Calculated properties

Calculations on the gas-phase reaction [Ga(OtBu)3]2 → 2 Ga(OtBu)3 with a collision-limit estimate on ωB97M-V//PBE0-D3(BJ) (remark: not checked against measurements) yield an upper-limit estimate of log10(k∞ / s⁻¹) at T = 200 °C of -2.5, an upper-limit estimate of log10(k∞ / s⁻¹) at T = 300 °C of 1.5 and an upper-limit estimate of log10(k∞ / s⁻¹) at T = 400 °C of 4.3.